Calculated properties

## a-SiO$_2$ (4.1 OH/nm²), reaction C3H9Si* + NH3 → C3H11NSi + H* at a full inhibitor layer of (dimethylamino)trimethylsilane (bound by SiMe3(NMe2) + H* → SiC3H9* + C2H7N; 2.8 per nm²), 1.45 nm² cell
optB88-vdW//r²SCAN+rVV10 results
remark: r2SCAN+rVV10 missed its lab check on layers' densities and losses; one patch of a glass that a learned potential made; the slab has a lower form
reaction barrier from the adsorbed state: 1.28 eV
TS energy relative to separated reactants: 0.89 eV
ΔE, separated reactants → adsorbed products: 0.25 eV
reaction energy between isolated reactants and isolated products: 1.29 eV
gaseous product desorption energy: 1.04 eV

## amorphous Si2N2O with 1.7 NH2, 3.4 OH and 3.4 NH per nm², reaction NH2* + H2O2 → OOH* + NH3 (surface group's replacement), 1.18 nm² cell
RPBE//r²SCAN+rVV10 results
remark: not checked against measurements; its edge-sharing tetrahedra may be unusually reactive; one patch of a glass that a learned potential made
energy barrier measured from the adsorbed state: 1.22 eV
transition state energy with respect to the isolated reactants: 1.00 eV
reverse barrier height with respect to an intermediate: 1.26 eV

## Cu2O(100) with 5.6 bridging OH per nm² (a model of copper's native oxide), reaction C4H12NOSi* + H* → C4H13NOSi at a full inhibitor layer of bis(dimethylamino)dimethylsilane (bound by SiMe2(NMe2)2 + H* → SiC4H12N* + C2H7N; 1.4 per nm²), 1.43 nm² cell
r²SCAN+rVV10 results
remark: this method missed its lab check on layers' densities and losses; a higher saddle may lie on the way; the saddle may be that of another motion
activation barrier: 1.94 eV

## (2×1) Si(100) with one fluorine atom chemisorbed on each atom of the surface dimers, etch step F2(g) → F (on a further Si) + F (on the site's neighbour Si), with the surface's As-Si and Si-Si parted (the first reaction of F2 near the Si-Si back bond of (*Si)2(*SiF)SiF; doped with As; As in place of a subsurface Si, two bonds from the site), 1.18 nm² cell
r²SCAN+rVV10 results
remark: this method missed its lab check on barriers; another bond may react more easily; for very heavy doping, and the dopant's effect is uncertain by about 0.1 eV; no saddle was found
activation barrier with respect to the path's initial configuration: 0.00 eV